At the rev-vdW-DF2 level, Re_5 cluster on monolayer MoSe2 (lowest form found, unreacted with the surface) (remark: the same calculation in r2SCAN+rVV10 missed its lab check; rests on an intact structure that is metastable against reacting with the surface) shows an average adatom–adatom binding energy per atom of the cluster, isolated-adatom reference (positive = attractive) of 3.22 eV, a reaction energy for cluster(N) → cluster(N−1) + isolated adatom, all adsorbed of 4.48 eV and a dissociation energy into adsorbed 3-atom and 2-atom clusters of 5.16 eV.

At the r2SCAN+rVV10 level, adsorbed Mg cluster of size n = 3 on Al(111) (lowest form found, unreacted with the surface) (remark: this method missed its lab check; a much lower form may have been missed; the program warned about an electronic state) shows an average adatom–adatom binding energy per atom of the cluster, isolated-adatom reference (positive = attractive) of 0.25 eV, a reaction energy for cluster(N) → cluster(N−1) + isolated adatom, all adsorbed of 0.48 eV, an energy per atom relative to the bulk metal of 0.33 eV and an energy released per atom on forming the adsorbed cluster from free gas-phase atoms (positive if exothermic) of 1.48 eV.

At the r2SCAN+rVV10 level, an adsorbed gold cluster of 5 atoms on clean RuO2(110) (lowest form found, unreacted with the surface) (remark: this method missed its lab check; the slab's magnetism may be an artefact) shows an average adatom–adatom binding energy per atom of the cluster, isolated-adatom reference (positive = attractive) of 1.12 eV, a reaction energy for cluster(N) → cluster(N−1) + isolated adatom, all adsorbed of 1.54 eV, an energy per atom relative to the bulk metal of 0.82 eV, an energy released per atom on forming the adsorbed cluster from free gas-phase atoms (positive if exothermic) of 3.00 eV and a dissociation energy into adsorbed 3-atom and 2-atom clusters of 1.18 eV.

According to DFT (PBEsol), Nb_2 on the (101) surface of α-cristobalite SiO2 bearing 4.9 F atoms per nm² (lowest form found, unreacted with the surface) (remark: the same calculation in r2SCAN+rVV10 missed its lab check; rests on an intact structure that is metastable against reacting with the surface; the flat form isn't level) has an average adatom–adatom binding energy per atom of the cluster, isolated-adatom reference (positive = attractive) of 2.80 eV, a reaction energy for cluster(N) → cluster(N−1) + isolated adatom, all adsorbed of 5.60 eV and an energy per atom relative to the bulk metal of 4.49 eV.

According to HSE06+D3(BJ)//r2SCAN+rVV10, a 4-atom Zn cluster on monolayer MoS2 (lowest form found, unreacted with the surface) (remark: the same calculation in r2SCAN+rVV10 missed its lab check) has an average adatom–adatom binding energy per atom of the cluster, isolated-adatom reference (positive = attractive) of 0.08 eV, an energy released per atom on forming the adsorbed cluster from free gas-phase atoms (positive if exothermic) of 0.49 eV and a dissociation energy into adsorbed 2-atom and 2-atom clusters of 0.52 eV.

At the DFT (PBEsol) level, adsorbed Nb cluster of size n = 5 on Rh(111) (lowest form found, unreacted with the surface) (remark: the same calculation in r2SCAN+rVV10 missed its lab check) shows an average adatom–adatom binding energy per atom of the cluster, isolated-adatom reference (positive = attractive) of -0.25 eV, a reaction energy for cluster(N) → cluster(N−1) + isolated adatom, all adsorbed of -0.09 eV, an energy per atom relative to the bulk metal of 0.28 eV and a dissociation energy into adsorbed 3-atom and 2-atom clusters of -0.14 eV.

At the r2SCAN+rVV10 level, an adsorbed zinc cluster of 3 atoms on clean MgO(100) (lowest form found, unreacted with the surface) (remark: this method missed its lab check) shows an average adatom–adatom binding energy per atom of the cluster, isolated-adatom reference (positive = attractive) of 0.19 eV, a reaction energy for cluster(N) → cluster(N−1) + isolated adatom, all adsorbed of 0.47 eV, an energy per atom relative to the bulk metal of 1.20 eV and an energy released per atom on forming the adsorbed cluster from free gas-phase atoms (positive if exothermic) of 0.49 eV.

According to DFT (PBEsol), Pt3/H-Si(111), with one H on every top Si atom (lowest form found, including any reaction with the surface) (remark: the same calculation in r2SCAN+rVV10 missed its lab check; it reacts with the surface, and a lower structure may well be missing) has an average adatom–adatom binding energy per atom of the cluster, isolated-adatom reference (positive = attractive) of 0.41 eV and an energy per atom relative to the bulk metal of 0.49 eV.